compound	symmetry	case	functional	result
RbPbBr3	R-3c	-	mBEEF	calculated energy band gap 2.61 eV
Sb$_3$Te$_4$	R$\bar{3}$m, no. 166	at a pressure of 4.5 GPa	r2SCAN+D3(BJ)	N(E) within ~0.2 eV of E$_F$ 0.439 states/eV per atom